First-principles data

WSSe (R3m, no. 160), two-dimensional crystal, 2 layers by DFT (LDA) -> m_h* (harmonic average over directions) 0.981 m_e
WSnS₂Te₂ (Imm2, no. 44) by PET-MAD-S 1.6 (machine-learned potential) -> bulk modulus K 30 GPa
Ti₃Si₃N₈ (P-6, no. 174), B substituting for Si, 1 in 9 by hybrid DFT (HSE06) -> calculated maximum gap around the Fermi energy 2.303 eV, calculated energy of the lowest unoccupied state relative to the highest occupied state 0.287 eV, total magnetic moment per cell 1 μ_B, maximum spin magnetic moment on a single atom 0.403 μ_B
GaInN2 (P3m1) by DFT (PBEsol) -> lattice parameter a 3.354 angstrom, cell length c 5.499 angstrom, density 6.589 g/cm³, mean nearest-neighbor separation 1.994 angstrom, average nearest-neighbor distance around In (CN = 4) 2.119 angstrom